LDA (VWN) predicts that Fe2MnCoPd2Ni2 in Pmmm (1 + 1 superlattice) has a total magnetic moment per atom of 1.47 Bohr magnetons per atom.

LDA predicts that MnCoAs4 in P2/m has a total magnetic moment per atom of 0.11 Bohr magnetons per atom.

LDA predicts that Ni₃CuFeY in #187 has a total magnetic moment per atom of 0.52 Bohr magnetons per atom.

GGA-PBEsol predicts that Sn₂Cu₂CeLa in #164 (1 + 1 superlattice) has a total magnetic moment per atom of 0.14 Bohr magnetons per atom.